Simulation summary

- intermetallic FeCoPdNi (#99): DFT-PBEsol (remark: without LO-TO splitting) highest-frequency Γ mode without LO–TO splitting 259 cm^-1
- intermetallic SrCa<sub>2</sub>Ga<sub>2</sub> (#139): DFT-PBEsol (remark: without LO-TO splitting) highest-frequency Γ mode without LO–TO splitting 216 cm^-1
- Co8Cu (I4/mmm): DFT-PBEsol (remark: without LO-TO splitting) highest-frequency Γ mode without LO–TO splitting 278 cm^-1
- intermetallic NbW<sub>4</sub> (#12): PET-OMat-S (machine-learned potential) (remark: without LO-TO splitting) highest-frequency Γ mode without LO–TO splitting 240 cm^-1